{"formula": "monoclinic Pt6Pd2Rh", "sg": "C2/m, monoclinic", "xc": "r²SCAN", "Pt–Pt nearest-neighbor distance [Å]": 2.68, "Rh–Pt nearest-neighbor distance [Å]": 2.68, "Pd–Pt nearest-neighbor distance [Å]": 2.71}
{"formula": "ScNi5Al2", "sg": "I4/mmm", "xc": "r²SCAN", "product of resistivity and electron mean free path along the least favourable axis [×10⁻¹⁶ Ω m²]": 22.4}